Q: What does DFT-PBE give for LuYAl₂O₆ (No. 155)?
A: The electron band mass is 1.47 mₑ.

Q: What does r2SCAN+rVV10 give for GeSSe (P3m1)?
A: The electron band mass is 0.32 mₑ.

Q: What does PBE+D3(BJ) give for Sn₂PtS₅Se (No. 156) (-0.5% uniaxial strain along [0001])?
A: The electron band mass is 0.37 mₑ.

Task: estimate the LDA (VWN) result for O3-NaCoO₂ (No. 166) (at 20 GPa) (remark: doubtful).
Answer: electron band mass 1.11 mₑ

Task: estimate the DFT-r2SCAN result for nitratine (NaNO₃).
Answer: electron band mass 2.46 mₑ

Task: estimate the DFT-PBE result for GeSiO₄ (No. 119) (on the lattice of SnSiO4).
Answer: electron band mass 0.23 mₑ

Q: What does DFT-PBEsol give for InAl3N4 (Cm)?
A: The electron band mass is 0.24 mₑ.

Q: What does DFT-r2SCAN give for Cd₃SeTe₂ (No. 44) (-0.75% biaxial strain in the (010) plane)?
A: The electron band mass is 0.09 mₑ.

Task: estimate the AM05 result for Ge₂HfTiO₆ (No. 225).
Answer: electron band mass 0.28 mₑ

Task: estimate the DFT-PBE result for wittichenite (Cu₃BiS₃) (-1.2% biaxial strain in the (100) plane).
Answer: electron band mass 0.56 mₑ

Q: What does mBJ give for GeSi₃O₈ (No. 5)?
A: The electron band mass is 0.87 mₑ.

Task: estimate the DFT-PBEsol result for MgZn3S2Se2 (P3m1).
Answer: electron band mass 0.15 mₑ

Task: estimate the DFT-r2SCAN result for In₄BP₅ (No. 8).
Answer: electron band mass 0.32 mₑ

Task: estimate the optB88-vdW result for HfGeO4 (I41/a) (+6.75% shear strain between [100] and [001]) (remark: doubtful).
Answer: electron band mass 0.74 mₑ

Q: What does DFT (LDA) give for Sc₂Ge₂O₅ (No. 164)?
A: The electron band mass is 0.63 mₑ.

Task: estimate the DFT-r2SCAN result for Cu₂ScGaO₄ (No. 44).
Answer: electron band mass 0.60 mₑ

Q: What does DFT-PBEsol give for Sn₂GeSi₃N₈ (No. 6) (-0.5% biaxial strain in the (001) plane)?
A: The electron band mass is 0.34 mₑ.

As measured, unstrained CrSi2 (C40, P6222) has an electron mass of 20.2 m_e (density-of-states).
Q: What does DFT-PBEsol give for C40 CrSi₂ (+2.4% uniaxial strain along [0001], other dimensions held)?
A: The electron band mass is 0.79 mₑ.

Task: estimate the DFT-r2SCAN result for Rb₂KAsF₆ (No. 225) (+0.75% shear strain between [001] and [110]) (remark: doubtful).
Answer: electron band mass 1.34 mₑ

Q: What does GFN1-xTB (tight binding) give for MoWSSe3 (P3m1) (-3% uniaxial strain along [0001]) (remark: doubtful: it relaxed to a cell whose proportions differ from the given one's by over 8%)?
A: The electron band mass is 0.91 mₑ.

Q: What does DFT-PBEsol give for LuIn₃O₆ (No. 8)?
A: The electron band mass is 0.20 mₑ.

Q: What does DFT-PBEsol give for KLaHfO₄ (No. 129) (on the lattice of KLaTiO4)?
A: The electron band mass is 0.96 mₑ.

Task: estimate the optB88-vdW result for Sc₂AlN₃ (No. 71).
Answer: electron band mass 0.33 mₑ

Q: What does LAK give for BiGaO₃ (No. 194)?
A: The electron band mass is 0.34 mₑ.

Task: estimate the DFT-r2SCAN result for SrAl₂TiO₆ (No. 155).
Answer: electron band mass 1.51 mₑ

Task: estimate the DFT-PBE result for Al₂Ga₂P₃As (No. 6) (+1.6% uniaxial strain along [100]).
Answer: electron band mass 0.26 mₑ

Q: What does vdW-DF-cx give for HfTi3N4Cl4 (Cmm2)?
A: The electron band mass is 0.42 mₑ.

Task: estimate the optB88-vdW result for NbBiO₅ (No. 9).
Answer: electron band mass 0.72 mₑ

Q: What does WC give for Ba₂TiSnO₆ (No. 38) (+2.4% uniaxial strain along [100])?
A: The electron band mass is 0.36 mₑ.

Task: estimate the DFT-PBE result for W3MoO12 (Pmm2) (-4.5% biaxial strain in the (001) plane) (remark: doubtful: the gap is so narrow that the bands may be inverted).
Answer: electron band mass 0.24 mₑ

Q: What does SCAN give for HAlO2 (Pa-3) (+2.4% uniaxial strain along [001], other dimensions held)?
A: The electron band mass is 0.37 mₑ.

Task: estimate the DFT-PBEsol result for perovskite KMgF3 (Pm-3m).
Answer: electron band mass 0.51 mₑ